Calculated properties

## film of orthorhombic V3B4(001) on orthorhombic NiSi(111)
r2SCAN+rVV10 results
work of interfacial separation: 4.54 J/m^2
shortest interatomic distance across the interface: 2.08 Å
ΔΦ (film relative to the substrate): -0.257 eV

## film of orthorhombic HfSi(210) on anti-Ruddlesden-Popper Ca4P2O(001)
r2SCAN+rVV10 results
remark: this method failed a lab check: work of separation
work of interfacial separation: 1.16 J/m^2

## film of tetragonal FeF2(001) on β-BeO2H2(001)
r2SCAN+rVV10 results
work of interfacial separation: 1.14 J/m^2
shortest interatomic distance across the interface: 1.63 Å
interface dipole (ID): -0.900 eV

## film of trigonal Ta2C(10-10) on cubic LaP(100)
r2SCAN+rVV10 results
remark: this method failed a lab check: work of separation
work of interfacial separation: 2.70 J/m^2

## film of orthorhombic SrGa2Te4(010) on rhombohedral Ba2NF(0001)
r2SCAN+rVV10 results
work of interfacial separation: 0.677 J/m^2
shortest interatomic distance across the interface: 2.34 Å
interface dipole (ID): 0.214 eV

## Cu(111)/Ti-terminated Ti3AlC2(0001) interface
r2SCAN+rVV10 results
work of separation (WoS): 4.20 J/m^2
effective work of adhesion min(W_sep, 2γ_metal): 3.71 J/m^2
wetting angle θ: 0 °
vertical distance across the interface: 2.30 Å

## P-62m Pd2Si(0001) on Pmc21 InGaN2(010) [wurtzite (10-10)]
r2SCAN+rVV10 results
remark: this method failed a lab check: work of separation
work of interfacial separation: 2.66 J/m^2

## film of hexagonal Mg(0001) on hexagonal MoN(10-11), fit 2
r2SCAN+rVV10 results
work of interfacial separation: 2.38 J/m^2
shortest interatomic distance across the interface: 2.08 Å
ΔΦ (film relative to the substrate): -0.00611 eV